First-principles data

When CH2As4 in Pm, monoclinic is calculated with HSE06+D3(BJ), the minimum optical phonon frequency ω_min at the Γ point (imaginary modes negative) is -64.35 cm-1.
We ran DFT-PBEsol on Ir3ZnGa2 in P4/mmm, tetragonal and found that its stiffness matrix element C33 is 360.0 GPa, its stiffness matrix element C44 is 105.6 GPa, its Poisson's ratio νH in the Hill approximation is 0.320, its longitudinal wave speed cL in a polycrystal is 4.878 km s⁻¹, its aggregate shear-wave velocity VS is 2.512 km s⁻¹ and its ΘD (elastic) is 351.0 K.